## Ti3AlN4 [Pm-3m, no. 221]
r2SCAN meta-GGA results
remark: metallic, and in good metals electrons carry most of the heat
κel at 300 K from the Wiedemann–Franz relation: 33.00 W/m-K
average sound velocity vm: 6.95 km/s
max. P-wave velocity VP over all directions: 10.49 km/s
speed of the slowest acoustic mode in its slowest direction: 6.25 km/s
acoustic impedance Z (polycrystal): 53.0 MRayl
amorphous limit of the lattice thermal conductivity at 300 K from the Cahill model: 1.74 W/m-K

## Ti3Si2 [P4/mbm, no. 127]
r2SCAN meta-GGA results
remark: metallic, and in good metals electrons carry most of the heat
κel at 300 K from the Wiedemann–Franz relation: 23.00 W/m-K
average sound velocity vm: 5.55 km/s
max. P-wave velocity VP over all directions: 8.77 km/s
speed of the slowest acoustic mode in its slowest direction: 4.18 km/s
acoustic impedance Z (polycrystal): 36.4 MRayl
amorphous limit of the lattice thermal conductivity at 300 K from the Cahill model: 1.28 W/m-K